{"formula": "AlBNP", "sg": "P3m1", "case": "neutral B-on-P antisite, under -1% of biaxial strain in the (0001) plane (on the ordered crystal's own axes), 36-atom cell, from the pure elements", "xc": "MACE-MPA-0 (machine-learned potential)", "formation energy [eV]": 1.6}
{"formula": "Hf3TiC4 (hafnium titanium carbide)", "sg": "R-3m", "case": "neutral Hf vacancy (site 1 of 2), 32-atom supercell, referenced to the pure elements", "xc": "PBE", "formation energy [eV]": 9.3}
{"formula": "cubic spinel CdIn2O4", "case": "neutral Cd vacancy, 28-atom supercell, referenced to the pure elements", "xc": "LAK", "remark": "doubtful: it includes the strain energy of another functional's geometry", "formation energy [eV]": 6.6}
{"formula": "HfZr2GeO8", "sg": "Pm", "case": "neutral Li interstitial, 24-atom supercell, referenced to the pure elements", "xc": "r2SCAN", "remark": "doubtful: it includes the strain energy of another functional's geometry", "formation energy [eV]": -0.2}
{"formula": "hexagonal close-packed Ti", "case": "neutral monovacancy, 36-atom supercell, referenced to the pure elements", "experimental value": "Ti (P63/mmc): vacancy formation energy = 1.27 eV", "xc": "GFN1-xTB (tight binding)", "formation energy [eV]": 0.5}
{"formula": "BaEuSi4", "sg": "P-3m1", "case": "neutral Ba vacancy, 24-atom cell, from the pure elements", "xc": "r2SCAN", "remark": "doubtful: it includes the strain energy of another functional's geometry", "formation energy [eV]": 2.8}
{"formula": "HfZrTi2Se8 (hafnium zirconium titanium selenide)", "sg": "Pm", "case": "neutral Ti vacancy (site 1 of 2), 24-atom supercell, referenced to the pure elements", "xc": "PBE", "formation energy [eV]": 4.5}
{"formula": "Pd2Si", "sg": "Pnma", "case": "neutral Pd vacancy (4-fold site), 24-atom cell, Pd-rich", "xc": "r2SCAN", "formation energy [eV]": 1.7}
{"formula": "Ru4Ge3C", "sg": "R3", "case": "neutral Ru vacancy (site 2 of 2), 32-atom cell, from the pure elements", "xc": "r2SCAN", "remark": "doubtful: it includes the strain energy of another functional's geometry", "formation energy [eV]": 1.6}
{"formula": "Ti2AlN", "sg": "P63/mmc", "case": "neutral Al-on-Ti antisite, 32-atom cell, from the pure elements", "xc": "r2SCAN", "formation energy [eV]": 2.0}
{"formula": "Ti5AlSiC3", "sg": "R3m", "case": "neutral Al-on-Si antisite defect, 40-atom supercell, referenced to the pure elements", "xc": "PET-OMat-S (machine-learned potential)", "formation energy [eV]": 0.5}
{"formula": "mullite-type Bi2Al4O9", "case": "neutral O vacancy (site 3 of 4), 30-atom supercell, referenced to the pure elements", "xc": "LDA", "remark": "doubtful: it includes the strain energy of another functional's geometry", "formation energy [eV]": 5.3}